ZnO, nitrogen in an interstitial position, total magnetization (μB): 0 for q = +3, 1 for q = +2 by r2SCAN (remark: the same atoms are lower as another defect; a lower electronic state was found; one charge is never the lowest (negative U); one charge would lose its carrier to a band; from an extrapolated curve; such barriers missed their lab check, and real ones can be far lower) -> classical electron capture barrier at charge +3 from the configuration coordinate diagram 0.01 eV, Marcus barrier for electron capture in charge state +3 0.02 eV, Marcus-theory energy barrier to hole capture, initial charge +2 0.38 eV
InGaZnO₄ with an amorphous structure, O atom (bonded to 2 Ga and 1 Zn; 2.91 Å from the defect) at an O vacancy (charge +2; the missing O was bonded to 1 In, 1 Ga and 2 Zn; nearest metals Zn at 1.9 Å, Ga at 2.4 Å, Zn at 2.5 Å, In at 2.6 Å and Ga at 3.4 Å) by r2SCAN (remark: such values missed their lab check; a learned potential made the glass; includes a lasting rearrangement of the glass) -> nuclear quadrupole coupling constant C_Q of ¹⁷O 5.72 MHz, asymmetry parameter of the nuclear quadrupole interaction 0.53
surface reaction CF₄_ads → CF₃_ads + F_ads on single-crystal Ir(211) by RPBE//rev-vdW-DF2 (remark: not checked against measurements) -> reaction energy for separately adsorbed reactants and products -0.61 eV
diamond cubic Si [Fd-3m], interstitial Au, charge 0, spin 1/2, about Td symmetry, nucleus: Si with 4 Si at 2.35 to 2.44 Å and 1 Au at 2.77 Å, 2.77 Å from the atom with the most spin, mean of 6 alike by DD-PBE0 on HSE06 geometries (remark: this charge is never the stable one; probably depends on the cell's size) -> local spin population from Voronoi analysis 0.013 electrons
HfZrO₄ [Pc, monoclinic], substitutional silicon impurity at the hafnium site, polar orthorhombic phase, Hf and Zr in alternate (001) planes, charge -1, spin 1/2, about C1 symmetry, nucleus: Si with 3 O at 1.67 to 1.70 Å, part of the defect and with the most spin by PBEsol on HSE06 geometries -> local spin population from Voronoi analysis 0.549 electrons
amorphous In-Ga-Zn-O (In:Ga:Zn = 2:1:2), O atom (bonded to 3 In; 2.86 Å from the defect) at interstitial H (charge +1; as a hydroxyl; nearest metals In at 2.6 Å, Zn at 2.7 Å, In at 2.7 Å, In at 2.7 Å and In at 2.8 Å) by r2SCAN (remark: not checked against measurements; a learned potential made the glass; without the cell's charged background, about 0.2 eV higher per unit of positive charge; with the core hole its sign may differ) -> initial-state ΔBE(O 1s) vs. the O mean in the defect-free film 0.30 eV, initial-state O 1s core-level binding energy shift relative to the same atom in the defect-free structure 0.10 eV
amorphous SiO2, reaction Si-O + HCl → Si-Cl + H-O of one molecule with one Si-O bond, at one 1.62 Å bond picked as typical, with the attacked Si bonded to 4 O, and the leaving O to 2 Si at an angle of 142° to the bond, in the product by r2SCAN+rVV10 (remark: a learned potential made the glass) -> partial charge of the attacked silicon from Bader analysis 3.17 e, QTAIM charge of the leaving O atom -1.48 e, QTAIM charge of the molecule's Cl atom -0.74 e, Bader charge on the transferred H atom 0.66 e
β-Si₃N₄(0001) with mixed NH₂ (6.0 per nm²) and NH (6.0 per nm²) termination, reaction N-Hf(NMe2)3* + N2H4 → N-Hf(NMe2)2(NHNH2)* + HNMe2 (co-reactant's ligand exchange; following N-H* + Hf(NMe2)4 → N-Hf(NMe2)3* + HNMe2; the grafted Hf is bonded to one NH and one NH2 of the surface), 1.50 nm² surface cell by r2SCAN+rVV10 -> interatomic distance of the newly created Hf-N bond in the reaction product 2.14 Å
gas-phase reaction Al(NMe2)3 + NH3 → Al(NH2)(NMe2)2 + HNMe2 by r2SCAN-D4//PBE0-D3(BJ) (remark: not checked against measurements) -> reaction enthalpy change, ΔH_rxn (298 K) -1.7 kJ/mol
gas-phase reaction Ru(dmpd)2 → Ru(dmpd) + dmpd, dmpd: 2,4-dimethylpentadienyl by r2SCAN+rVV10//PBE0-D3(BJ) (remark: not checked against measurements) -> molar enthalpy of reaction at 298 K 441.9 kJ/mol
hydrogen at the coincidence-lattice interface of molybdenum (110) with the titanium-terminated (111) face of TiN, areal solute density 1/0.98 nm⁻², commensurate 14:13 surface cells, θ = 0.8°, ε(TiN) = 0.2%, -2.7% by RPBE (remark: not checked against measurements; an idealized interface, with no sites tried inside the TiN) -> impurity segregation energy at the preferred site with respect to an interstitial position in bulk Mo (negative = exothermic) -0.97 eV
water-solvated [Cu(H₃SiO₄)₂(H₂O)₄] complex, octahedral, doublet, ligand bound by 2 O, protonated at O ×6; ligand, in any protonation state: silicate by ωB97M-V/SMD//B3LYP-D4 with no outer waters -> energy of the highest occupied molecular orbital -10.113 eV, E(LUMO) (may correspond to a diffuse state) -0.111 eV, solvation energy from a continuum solvent model -201.5 kJ/mol, dipole moment 11.64 D
gas-phase I atom loss from SiI⁺ to form Si⁺ by ωB97M-V//ωB97X-D3(BJ) (remark: not checked against measurements) -> D(0 K) 3.80 eV
Y_Hf in a stack of (010)-oriented m-HfO₂ between (001)-oriented TiN electrodes, 2.8 Å from the outermost electrode plane at interface 1, site bonded to 7 O, 9.4×10¹³ cm⁻² by r2SCAN (remark: one site in one model) -> change in the electrode's Bader electron count caused by the defect -0.41, Y–O bond length, the shortest bond of the Y atom 2.1 Å, Bader charge of the Y atom 2.24 e
vacancy-compensated Sm-doped Pca2₁ Hf₀.₅Zr₀.₅O₂, Sm on 6.25% of cation sites and vacancies on 1.56% of O sites, zero stress, single Hf₁₅Zr₁₅Sm₂O₆₃ SQS, single domain, axis 1 ∥ long axis, axis 3 ∥ P (fluorite reference) by r2SCAN+rVV10 (remark: not checked against measurements) -> elastic stiffness coefficient c11 (Voigt notation) 368 GPa, elastic stiffness coefficient c22 (Voigt notation) 376 GPa, elastic stiffness coefficient c33 (Voigt notation) 369 GPa, elastic stiffness coefficient c23 (Voigt notation) 123 GPa, elastic stiffness coefficient c13 (Voigt notation) 113 GPa, elastic stiffness coefficient c12 (Voigt notation) 145 GPa
amorphous ternary oxide containing gallium and zinc in a mole ratio of 1 to 5, O atom (neighbours Ga at 1.83 Å (which has 3 O), Zn at 1.99 Å (4 O), Zn at 2.06 Å (4 O), Zn at 2.11 Å (4 O); 3.25 Å from the defect) at an O vacancy (charge +1; the missing O was bonded to 1 Ga and 3 Zn; nearest metals Ga at 1.8 Å, Zn at 2.3 Å, Zn at 2.3 Å, Zn at 2.4 Å and Zn at 3.5 Å) by LAK on r2SCAN geometries (remark: not checked against measurements; a learned potential made the glass; this form is never the stable one in HSE06) -> A_iso(¹⁷O) -29.6 MHz, principal ¹⁷O hyperfine coupling constant of smallest magnitude -21.3 MHz, ¹⁷O hyperfine coupling A_yy (intermediate-magnitude principal value) -21.4 MHz, largest-magnitude principal value of the ¹⁷O hyperfine tensor -46.1 MHz
free-standing HfO₂ slab (parent phase: antipolar orthorhombic Pbca, orientation: (001), cation layers: 6), indices w.r.t. 10.0×5.2×5.0 Å cell, O swapped for 2 F on both sides, 2× per side per 52 Å² by r2SCAN+rVV10 (remark: the same calculation in HSE06 missed its lab check; the k-mesh can miss a band edge) -> mean bulk-based ionization potential (IP) of the top and bottom surfaces 9.15 eV
cation-codoped polar orthorhombic ZrO₂ containing Y (6.25% of cation sites) and Ta (6.25% of cation sites), unstressed, disorder represented by a single Zr₂₈Y₂Ta₂O₆₄ quasirandom cell by PBEsol -> mean static relative permittivity at constant strain 26.7, static dielectric tensor component ε_11 at fixed strain, with 1 along the long axis a 23.0, low-frequency dielectric constant along [010], clamped cell 29.5, static dielectric constant along the polar c axis at fixed strain 27.7
Ru(cymene)(chd) adsorbed on Ru(0001) precovered with 0.6 cymene per nm², 1.59 nm² cell, chd: 1,3-cyclohexadiene, cymene: p-cymene by rev-vdW-DF2 -> net QTAIM charge on the adsorbate -0.23 e, adsorption-induced work function change -0.67 eV, largest harmonic frequency of the adsorbed species 3091 cm⁻¹
H₂* → 2 H* on SiCl-precovered Mo(321) (5.4 SiCl/nm²), surface cell area 1.11 nm² by rev-vdW-DF2 (remark: not checked against measurements; an adsorbed state may be short-lived; it may split as it lands; the layer is metastable) -> reaction energy for separately adsorbed reactants and products -0.82 eV
reaction NiCp2* → Ni(Cp)* + (Cp)* on Ni-terminated δ-Ni2Si(100) (axes b < a < c) by RPBE//rev-vdW-DF2 (remark: DFT didn't follow the whole path; the saddle is mainly another motion than the bond's breaking) -> barrier height from the adsorbed reactant to the transition state 1.12 eV, apparent activation barrier, referenced to the gas-phase reactant 0.70 eV
amorphous ternary oxide containing gallium and zinc in a mole ratio of 5 to 1, O vacancy holding one H (charge 0; as H on metal; the missing O was bonded to 3 Ga; nearest metals Ga at 1.6 Å, Ga at 1.8 Å, Ga at 2.0 Å, Ga at 3.5 Å and Ga at 3.5 Å) by r2SCAN (remark: not checked against measurements; a learned potential made the glass; the structure isn't a minimum in HSE06; this form is never the stable one in HSE06) -> rms width of the whole ESR spectrum from In, Ga and H hyperfine coupling 62.0 mT, rms EPR linewidth ΔB_rms (whole pattern, In, Ga and H hyperfine structure, top-contributing nucleus left out) 19.4 mT, effective fraction of the ~170-atom cell over which the spin is delocalised (participation ratio) 0.043
H_i defect in amorphous In-Ga oxide, cation ratio In:Ga = 1:1, sample #6 (180 atoms), Fermi level at the CBM, relative to ½H₂ by HISS (remark: a learned potential made the glass; the activation energy is too high, to judge by measurements) -> E_f + E_m (lowest formation energy, long-range migration barrier), q = +1 0.79 eV
O vacancy near the amorphous HfO₂/amorphous In₂O₃ interface, 0.3 Å into the amorphous In2O3 from interface 2, total charge 0, reaction: the O vacancy + H2 → 2 H on its cations by HISS (remark: one path at one site in one model; not checked against measurements) -> reverse reaction barrier 1.16 eV
Al(N(CH₃)₂)2F adsorbed on the Al/Rh-terminated RhAl(110) surface by rev-vdW-DF2 -> shortest adsorbate-to-substrate Al–Rh bond distance 2.45 Å, d_min(Al_ads-Al_surf) 2.94 Å, shortest adsorbate-to-substrate N–Al bond distance 2.04 Å, intramolecular Al–N bond length of the adsorbed species 1.98 Å, length of the longest C-N bond within the adsorbed species 1.49 Å, intramolecular Al–F bond length of the adsorbed species 1.69 Å
Br in place of one Nb atom in the top plane of the Nb(110) surface, Br relaxes off the site by rev-vdW-DF2 (remark: metastable, as the impurity lies lower away from the site) -> height of the bromine atom over the uppermost atoms of the pristine surface 1.62 Å, Br displacement from the ideal lattice site 2.01 Å, Br–Nb nearest-neighbour distance 2.67 Å, Br Bader charge -0.65 e, maximum displacement of the host atoms 0.15 Å
SiO₂-covered Si₃N₄ (model 2), N atom (bonded to 3 Si at 1.72 to 1.74 Å; 0.4 Å into the amorphous SiO2 from the interface) in a stack by r2SCAN ΔSCF on HSE06 geometries (remark: atoms' shifts narrowly missed their lab check; one small model of the interface; includes this model's interface dipole) -> ΔE_B(N 1s) referenced to the average line position inside the a-Si₃N₄ layer 0.34 eV
InP, substitutional lithium impurity at the indium site, total magnetization (μB): 0 for q = 0, 1 for q = -1 by HSE06 (remark: the carrier changes its orbital on the way; one vibration describes it poorly; such barriers missed their lab check, and real ones can be far lower) -> classical electron capture barrier at charge 0 from the configuration coordinate diagram 0.34 eV
Rh(CH₂CHCH₂)₃* + O* → Rh(CH₂CHCH₂)₂* + CH₂CHCH₂O* over Rh(111) at an O precoverage of 5.1 per nm², surface cell area 1.57 nm² by harmonic transition-state theory on r2SCAN+rVV10//rev-vdW-DF2 (remark: the same calculation in rev-vdW-DF2 missed its lab check on clean surfaces' barriers; the barrier may be too high, as the path starts above the reactants' lowest state; the barrier may be too low, as DFT didn't follow the whole path; DFT didn't follow the whole path; the slab's lower magnetic state isn't used; may be too fast, as any rise to the separated fragments isn't counted) -> lg(k_f/s⁻¹) at 200 °C, site-normalised, unit coverages -11.1, lg(k_f/s⁻¹) at 300 °C, site-normalised, unit coverages -7.0, lg(k_f/s⁻¹) at 400 °C, site-normalised, unit coverages -4.1
clean Si(001)-2x1, one subsurface C just under the site, reaction Si2H6(g) → Si2H5* + H* (dissociative adsorption) at the two atoms of one dimer (bare Si and bare Si), 2.36 nm² surface cell by transition-state theory on r2SCAN+rVV10 (remark: this method missed its lab check on barriers) -> log10 of the rate in s⁻¹ per unoccupied site for gas-phase reactant at 1 Torr crossing the barrier at 400 °C 4.0, log10 of the rate in s⁻¹ per unoccupied site for gas-phase reactant at 1 Torr crossing the barrier at 600 °C 3.5, log10 of the rate in s⁻¹ per unoccupied site for gas-phase reactant at 1 Torr crossing the barrier at 800 °C 3.2, log10 of the rate in s⁻¹ per unoccupied site for gas-phase reactant at 1 Torr crossing the barrier at 1000 °C 3.0, base-10 logarithm of the rate constant (s⁻¹) at 400 °C, with the adsorbed state as the initial state 10.3, base-10 logarithm of the rate constant (s⁻¹) at 600 °C, with the adsorbed state as the initial state 10.6
amorphous ternary oxide containing indium and gallium in a mole ratio of 3 to 1, Ga atom (bonded to 4 O; to 5 O without the defect; 3.27 Å from the defect) at an O vacancy holding one H (charge +1; as H on metal; the missing O was bonded to 4 In; nearest metals In at 2.1 Å, In at 2.2 Å, In at 2.3 Å, In at 3.0 Å and Ga at 3.3 Å) by r2SCAN (remark: such values missed their lab check; a learned potential made the glass; the sign means little, as η is near 1) -> ⁷¹Ga C_Q 14.0 MHz, asymmetry parameter of the nuclear quadrupole interaction 0.95
Ge, substitutional arsenic dopant next to a substitutional gallium dopant, defect charge 0, lattice constants taken from experiment by r2SCAN (remark: such values missed their lab check; one k-point can split like atoms by about 0.3 eV) -> mean initial-state Ge 2p binding energy shift of 3 atoms at 3.0 Å from the defect centre, relative to the pristine crystal -0.33 eV, mean initial-state Ge 2p binding energy shift of 3 atoms at 3.1 Å from the defect centre, relative to the pristine crystal 0.35 eV, mean initial-state Ge 2p binding energy shift of 5 atoms at 4.2 Å from the defect centre, relative to the pristine crystal 0.06 eV, mean initial-state Ge 2p binding energy shift of 3 atoms at 5.0 Å from the defect centre, relative to the pristine crystal -0.07 eV